{"compound": "TiSi2", "space_group": "#70", "system": "vacancy-assisted Ni migration, occupying the Si lattice site, associated with a missing Si atom, lattice constants in the order c > b > a", "method": "PBEsol on r2SCAN geometries", "remark": "not checked against measurements; activation energies built on it missed their lab check", "diffusion barrier along [1-10] [eV]": 0.81, "upper-bound activation energy for migration in three dimensions [eV]": 0.89, "highest saddle-point energy for solute jumps, relative to the most stable solute–vacancy pair [eV]": 0.63}